Computed values

| Formula | Space group | System | Theory | Remark | E_min of Xe ions to transfer Ed (any surviving defect) [eV] | Minimum incident electron energy to transfer the threshold displacement energy (any surviving defect) [keV] |
|---|---|---|---|---|---|---|
| Sb2Te3 | - | recoiling Sb atom, tetradymite structure, bonded to 6 Te, 140-atom cell at 0 K, at r2SCAN+rVV10's lattice, kicked about 3° off [11-20], 43° from pointing at a bonded neighbour, on a line that passes 0.2 Å from the Sb atom 4.3 Å ahead | r²SCAN molecular dynamics | not checked against measurements; from the kinematics of one head-on collision with a free atom | 7.25 | 309 |
| MgO | Fm-3m | recoiling O atom, bonded to 6 Mg, 184-atom cell at 0 K, kicked along [0.63 1 -0.58], 40° from pointing at a bonded neighbour, on a line that passes 0.9 Å from the Mg atom 3.5 Å ahead | r²SCAN molecular dynamics | this method missed its lab check in oxides; from the kinematics of one head-on collision with a free atom | 200 | 405 |
| N2OSi2 | - | recoil event initiated on the nitrogen sublattice, sinoite structure, axes c < b < a, PKA bonded to 3 Si, 200-atom supercell, 0 K, recoil about 3° off [001] and 63° from the nearest bond direction, impact parameter 0.2 Å to the N atom 4.8 Å ahead | r²SCAN molecular dynamics | this method missed its lab check in oxides; from the kinematics of one head-on collision with a free atom | 169 | 293 |